Calculations on gaseous P(NH2)(OtBu)2⁻ (doublet, in loosely held pieces, anion of: aminobis(tert-butoxy)phosphine) with ωB97X-D3(BJ) (remark: the ion is at best metastable) yield a P-N distance of 1.771 Å and a shortest P-O distance of 1.518 Å.